Compound	Case	Method	Remark	Result
H3O⁺-promoted hydrolysis of the Si–H bond of Si(OH)3-H in aqueous acid	3 further explicit waters, etchant at 1 mol/L, associative path	ωB97M-V/C-PCM//B3LYP-D4	this method missed its lab check; in ωB97M-V/SMD it lies below a neighboring minimum, so is no barrier from that side; a structure keeps a stray imaginary mode; probably too high, as the hydronium must stay beside the bond	Gibbs free energy change from the isolated reactants to the second transition state (hydrogen transfer) at 25 °C 65.1 kJ/mol
the gas-phase dissociative electron attachment e⁻ + PGMEA → CH3OCH2CH(O)CH3 + CH3CO⁻	parent molecule: 1-methoxy-2-propyl acetate	CCSD(T)//ωB97X-D3(BJ)	not checked against measurements	0 K thermochemical limit for the reaction 3.88 eV
bond-breaking step Al(C2H5)3* → Al(C2H5)2* + C2H5* on η2-CuAl(001) (b < c < a) terminated in Al/Cu	-	optB88-vdW//rev-vdW-DF2	the same calculation in rev-vdW-DF2 missed its lab check; the saddle has no imaginary mode on a rigid slab	forward barrier Ea,fwd, referenced to the adsorbed reactant 0.02 eV; transition-state level on the energy profile, with the gas-phase reactant as zero -1.53 eV
an antiparallel bilayer of MgI2 sliding from AbC AcB to AbC BaC stacking	sites lettered from the bottom, anions in capitals	r2SCAN+rVV10	-	unit-cell parameter frozen at the single-layer value 4.153 Å
a-In-Ta-O with an In:Ta atomic ratio of 5:1	-	r2SCAN	a learned potential made the glass; not checked against measurements	average Bader charge on In atoms 1.95 e; average Bader charge on Ta atoms 2.98 e; average Bader charge on O atoms -1.28 e
bare cubic TaN(100), distorted	Cl atom (in Cl2In; bonded to In, and to Ta of the surface; one of 2 alike) of reacted InCl3 (split into Cl2In (on Ta) and Cl (on Ta)), coverage 0.65 per nm²	PBEsol ΔSCF on r2SCAN+rVV10 geometries	its lab check passed, but had no case like this; the thin slab distorts; the surface is metastable, as it has a lower form; the slab is probably too thin, so it may be 0.4 eV off; other products may be lower	Cl 2p3/2 BE (vs. EF, one-point calibration to experiment) 198.73 eV
zinc blende ZnO with Ge on 2.08% of the cation sites and compensating vacancies on 2.08% of the cation sites	stress-free, one quasi-random Zn46GeO48 cell	r2SCAN+rVV10	not checked against measurements	ΔE relative to wurtzite 19.7 meV per formula unit
GaN(0001), with three Cl for every four top Ga atoms	one impact of a neutral 35 eV Ar atom, incident along the normal, aimed at a point 0.1 Å from the middle of the widest gap between the top atoms, on a line that passes 0.89 Å from Ga 0.1 Å below the top and 0.96 Å from N 0.7 Å below the top, slab at 0 K	r2SCAN molecular dynamics	one trajectory, not a mean	max. recoil energy (target Cl atoms) 1.34 eV